PaPt6In [P4/mmm] | DFT-r2SCAN | abs. cross section per particle volume (small sphere in water, 400–700 nm) 8.6 μm²/μm³ | abs. cross section per particle volume (small sphere in water, 700–1350 nm) 2.4 μm²/μm³
Ba2TmInSe5 [Cmc21] | r2SCAN+rVV10 | electron density-of-states effective mass 0.28 mₑ | effective density of states at the conduction band edge at 300 K 3.7e+18 per cm³ | energy offset of the second conduction band from the first 0.51 eV | effective mass of a hole (m*h) 1.1 mₑ | density-of-states mass md* for holes 1.3 mₑ | effective density of states for holes at T = 300 K 3.9e+19 per cm³
Ba2CuFe2F14 [C2/c] | r2SCAN+U | principal EFG component Vzz at the Ba site -6.28 ×10²¹ V/m² | EFG asymmetry parameter η at the Ba site 0.13 | magnitude of CQ(Ba) 35.9 MHz | max. NQR freq. (Ba) 18.0 MHz | principal EFG component Vzz at the Cu site -7.83 ×10²¹ V/m² | EFG asymmetry parameter η at the Cu site 0.05
Sc2Rh5InSi2 [P4/mbm] | DFT-r2SCAN | average Bader charge of Sc 1.69 e | average Bader charge of Rh -1.06 e | average Bader charge of In 0.48 e | average Bader charge of Si 0.71 e
RbNaFe2I8 [P-3] | r2SCAN+U+rVV10 shifted to the HSE06 gap | calculated absorption onset relative to the band gap 0.07 eV | direct-transition absorption onset at α = 10 × 10⁴ cm⁻¹ 2.53 eV | direct contribution to the absorption coefficient at 589 nm 0.00 per μm | η_max of an ideal 0.5 μm thick solar cell (direct transitions only) 14.1 %
ZrW2O8 [C2/m] | DFT-HSE06 | calculated E_gap 4.78 eV; vs observed: ZrW2O8 (P213): band gap 4.0 eV (powder)
Yb6Cu23 [Fm-3m] | DFT-r2SCAN | elastic tensor component C11 125 GPa | elastic tensor component C12 81.4 GPa | elastic tensor component C44 56.4 GPa
Ba2CeFe2O6 [R-3m] | r2SCAN+U | formation energy from the elements -2.61 eV/atom
PdU2S4 [Fdd2] | DFT-r2SCAN | net magnetic moment μ 0.57 μB/atom
Ta3Ru2Pt [Cmmm] | DFT-r2SCAN | N(EF) including spin-orbit coupling 0.80 per eV per atom | cohesion energy calculated with SO coupling 7.07 eV/atom
Ag2AuF [P4/mmm] | DFT-r2SCAN | N(EF) including spin-orbit coupling 0.14 per eV per atom
silinaite (NaLiSi2O5·2H2O) | r2SCAN shifted to the HSE06 gap | static refractive index n(0) 1.51 | clamped-ion dielectric permittivity ε(∞) 2.28 | index of refraction at 589 nm 1.52 | long-wavelength birefringence 0.022 | birefringence (λ = 589 nm) 0.022 | Abbe coefficient 80; vs observed: refractive index 1.515 (silinaite, at 589 nm, least principal value)
Ca3LaIr8 [P3m1] | DFT-r2SCAN | calculated fundamental gap including spin–orbit effects 0.00 eV
CaPdGa [Pbcm] | DFT-r2SCAN | interband ε2 at 3 eV 6.1 | interband ε2 at 5 eV 5.9
PrNHCl [P63mc] | DFT-r2SCAN | Cl 3p orbital occupancy per atom 5.5 | Cl 3p-band center vs. VBM (occupied states) -3.08 eV
Ni14CuIn [Amm2] | DFT-r2SCAN | volume magnetization μ0M 0.59 T | spin polarisation at the Fermi level -67 %